crystal & functional & relaxation energy of the first electron [eV] & optical depth of the first electron [eV] & correlation energy U [eV] & binding energy [eV] \\
\hline
threefold-coordinated oxygen vacancy adjacent to Sc in polar HfO₂ at Δμ(O) = −3 eV & r2SCAN (Freysoldt) & 1.00 & 2.86 & 0.539 & 0.860 \\